Simulation summary

- Zn2Ni3GaO8 [R3m, No. 160]: r2SCAN formation energy -1.41 eV/atom
- Na2Mn2O(AsO4)2 [Cm, No. 8]: r2SCAN+U density 3.33 g/cm³, energy above competing phases 98 meV/atom
- NaNbS3 [R-3, No. 148]: HSE06 theoretical band gap 2.05 eV
- CoNi [R-3m, No. 166]: r2SCAN density 9.22 g/cm³, energy above competing phases 31 meV/atom, cohesive energy 4.67 eV/atom, states at Fermi level 1.01 per eV per atom
- TlCuF3 [I4/mcm, No. 140]: r2SCAN+rVV10 volume 14.0 Å³/atom
- LaRuSi3 [I4mm, No. 107]: PBE formation energy -0.71 eV/atom
- Tl5Te2Br [I4/mcm]: PBE density 7.93 g/cm³, energy above competing phases 1 meV/atom, cohesive energy 2.48 eV/atom
- MgMnSi2O6 [P21/c]: r2SCAN+U theoretical least direct gap 3.85 eV